Simulation summary

- FeTi2O5 [Cmcm], gap: HSE06, wavelength: 193, period: 100, width: 30, height: 100: r²SCAN+U with the gap of HSE06, with independent particles film refractive index at 193 nm 2.18, imaginary refractive index k of the film at 193 nm 1.12
- Zr2NiCu [P21/m]: r2SCAN meta-GGA average volume per atom 17 A^3/atom
- Cs2Rb2O [Pbam], (121) surface: r²SCAN+rVV10 specific surface energy 0.1 J/m²
- Ca2HfO4 [Pbam]: the Wannier-Mott model (on r²SCAN's masses and permittivity) exciton binding energy Eb (Wannier–Mott model) 0.502 eV, Wannier exciton Bohr radius aX 3.8 angstrom
- CaAu2S2 [I41/amd]: HSE06 hybrid DFT computed direct band gap 2.19 eV, volumetric mass density 7.28 g/cc, formation energy with respect to competing phases 93 meV atom⁻¹
- LiNiVO4 [P4122], temperature: 300: r²SCAN+U (remark: without scattering by spins) lattice thermal conductivity along the most conductive direction at 300 K (BTE, r2SCAN+U) 6.27 W/(m K), average lattice thermal conductivity of the isotopically pure crystal at 300 K (BTE, r2SCAN+U) 6.15 W/(m K), a-axis lattice thermal conductivity κ_lat at 300 K (r2SCAN+U, phonon BTE) 6.04 W/(m K), b-axis lattice thermal conductivity κl at T = 300 K from Boltzmann transport theory at the r²SCAN+U level 6.04 W/(m K), lattice thermal conductivity along the c axis at 300 K (BTE, r2SCAN+U) 6.27 W/(m K)
- RbSrNb2O6 (100) [P4/mmm]: r2SCAN meta-GGA specific surface energy 1.0 J/m²
- Mo3Se3Br [R-3]: r²SCAN+rVV10 average volume per atom 22 A^3/atom
- LaCu2Sb2 [Cmcm]: r2SCAN meta-GGA net magnetization 0.0 Bohr magnetons per atom
- Li2Ta4O11 [R-3c]: r²SCAN with the gap of HSE06, with independent particles imaginary refractive index k of the film at 532 nm 0.00, film refractive index at 532 nm 2.14
- Zn3Ni4Sb2O12 [C2/c], (001) surface: r²SCAN+U specific surface energy 1.2 J/m²
- AgZnGaTe3 (100) [Cm]: r2SCAN meta-GGA (remark: may be polar) specific surface energy 0.4 J/m²
- LiBiSnTe3 (10-12) [P3m1]: r²SCAN+rVV10 specific surface energy 0.3 J/m²
- BaMn2Si2O7 [C2/c]: r²SCAN+U enthalpy of formation -2.9 eV/atom
- LiSr3In [Cmcm]: r²SCAN+rVV10 volumetric mass density 3.34 g/cc, formation energy with respect to competing phases 21 meV atom⁻¹, cohesive energy Ec 2.27 eV/atom, density of states at the Fermi level 0.75 per eV per atom
- TlCu2O2 [Imma]: r2SCAN meta-GGA maximum local magnetic moment 0.58 μB, Js 0.00 T, energy advantage of parallel spin alignment over the best alternative arrangement -6 meV per magnetic atom
- Zr5Sb3As [P63/mcm]: r²SCAN+rVV10 enthalpy of formation -1.0 eV/atom
- RhPt3 [I4/mmm]: r2SCAN meta-GGA enthalpy of formation 0.0 eV/atom
- Y6IrS5 (10-1) [C2/m]: r2SCAN meta-GGA WF 2.9 eV
- Sc2In4O9 (01-12) [P-3c1]: r2SCAN meta-GGA specific surface energy 1.3 J/m²
- CuAlSiSe4 [I-4]: r²SCAN with the gap of HSE06, with independent particles maximum principal index of refraction at λ = 1550 nm 2.53
- YRhGa3Ge [I4mm]: r2SCAN meta-GGA phonon-limited resistivity at 300 K along the most conductive direction (r2SCAN, with any spin-orbit correction) 25.66 μΩ cm
- Hg5Ga2S8 [I-4m2]: r²SCAN+rVV10 bulk modulus B 51 GPa
- A15 Nb3Al [Pm-3n]: r2SCAN meta-GGA average volume per atom 17 A^3/atom
- BaZn2O3 [Immm]: r²SCAN+rVV10 maximum M2 (longitudinal acoustic mode) 0.66 10⁻¹⁵ s³/kg, largest Brillouin scattering figure of merit n⁷p²/ρv 15.3 10⁻⁹ m² s/kg, pressure derivative of the average refractive index (dn/dP) -0.86 10⁻³ per GPa, maximum stress-optic coefficient 6.67 per TPa
- LN-type ZnSnO3: r²SCAN+rVV10 volumetric mass density 6.91 g/cc, formation energy with respect to competing phases 22 meV atom⁻¹, cohesive energy Ec 4.56 eV/atom
- TiWB2 [Amm2]: the Boltzmann equation for a metal (on r²SCAN's electron-phonon coupling, with PBEsol's spin-orbit correction) electron mean free path λ at 300 K (r2SCAN, with any SOC correction) 18.1 nm, r2SCAN electron-phonon resistivity at 300 K, SOC-corrected where applicable 12.83 μΩ cm, 300 K resistivity of 8-nm-wide square nanowires from r2SCAN, corrected for spin-orbit interaction where applicable 28.0 μΩ cm, Drude momentum relaxation time of electrons at 300 K in r2SCAN, with any spin-orbit coupling correction included 28.6 fs, resistivity anisotropy ρ_max/ρ_min 1.58, phonon-limited electrical resistivity at 300 K in the lowest-resistivity direction 11.14 μΩ cm
- Cu3TaTe4 [P-43m]: r²SCAN, of the electrons alone, at long wavelengths birefringence Δn 0.000, optical refractive index 2.974
- Li2AgGa2 [R-3m]: r2SCAN meta-GGA G-modulus 32 GPa, Young's modulus (Y) 80 GPa
- In3GaTi2O10 [P21]: r²SCAN+U clamped-ion dielectric permittivity ε(∞) 5.02, wavenumber of the lowest optical phonon at the Γ point 73 cm^-1, wavenumber of the highest vibrational mode at the Brillouin zone center with TO–LO splitting 882 cm^-1
- Al4V2O9 [P-3c1]: r2SCAN meta-GGA net magnetization 0.0 Bohr magnetons per atom
- SrPdTeO6 [P312]: HSE06 hybrid DFT computed direct band gap 3.58 eV, volumetric mass density 5.51 g/cc, formation energy with respect to competing phases -31 meV atom⁻¹